DFT results

Crystal & Symmetry & System & Theory & Remark & Bulk elastic modulus [GPa] & experiment \\
\hline
I$_2$S$_2$Zr & P$\bar{1}$ & - & SevenNet-0+D3(BJ) (machine-learned potential) & - & 22 & - \\
Al$_4$CaPd & Cmcm & - & PET-OMat-S (machine-learned potential) & - & 72 & - \\
BaSn$_6$ & Cmcm & - & PET-OMAD-S (machine-learned potential) & - & 37 & - \\
AlGaLi$_2$Se$_4$ & I$\bar{4}$ & - & PET-OMAD-S (machine-learned potential) & - & 38 & - \\
Zn2RhAl3 & R-3m & at 10 GPa & PBEsol & - & 151 & - \\
AgCuSn$_6$ & R$\bar{3}$ & - & PBEsol & - & 63 & - \\
InGa3Al2N6 & R3 & - & PBEsol & - & 182 & - \\
GaN$_4$ScY$_2$ & C2/m & - & PET-OMat-S+D3(BJ) (machine-learned potential) & - & 175 & - \\
Al$_3$N$_2$Sc$_9$ & P$\bar{3}$m1 & - & MACE-MPA-0 (machine-learned potential) & - & 80 & - \\
Pd$_6$Pt & C2/m & on the lattice of Rh6Pt & PBEsol & - & 300 & - \\
Sb4Te2S & R-3m & - & PET-OMat-S+D3(BJ) (machine-learned potential) & doubtful: it relaxed to a cell whose proportions differ from the given one's by over 8% & 39 & - \\
FScSe & P6$_3$mc & - & PET-MAD-S 1.6 (machine-learned potential) & - & 80 & - \\
Sr2Hg2InGa5 & C2 & - & r2SCAN & - & 51 & - \\
C$_2$Sc$_3$Y$_3$ & C2/m & C2/m order with 61% unlike pairs & SevenNet-l3i5 (machine-learned potential) & - & 67 & - \\
Ag$_2$Pd$_5$S & I4mm & - & r2SCAN & - & 121 & - \\
Ir2Co3Ag & P3m1 & - & PET-OMat-S (machine-learned potential) & - & 180 & - \\
CO$_2$ & P4$_2$/mnm & - & r²SCAN+D3(BJ) & - & 11 & CO2 (I, Pa-3): bulk modulus 6.1 GPa \\
rock-salt InSe & Fm-3m & at 1.5 GPa & r2SCAN & - & 65 & InSe (rock-salt, Fm-3m): bulk modulus 51.2 GPa (high-pressure phase, equation of state extrapolated to zero pressure, powder XRD) \\
La$_4$OTl$_2$ & I4/mmm & - & r2SCAN & - & 59 & - \\
Pt$_5$Zn$_3$ & Pbam & - & PET-OMAD-S (machine-learned potential) & - & 204 & - \\
NSnZr$_3$ & Cmcm & on the lattice of Ti3SnN & PBEsol & - & 320 & - \\
Be8HfTa3 & Fmmm & - & PET-MAD-S 1.6 (machine-learned potential) & - & 148 & - \\
Sb$_2$TeZn & R3m & - & PBEsol+D3 & - & 46 & - \\
CaSiBr6 & R-3 & - & PET-MAD-S 1.6 (machine-learned potential) & - & 25 & - \\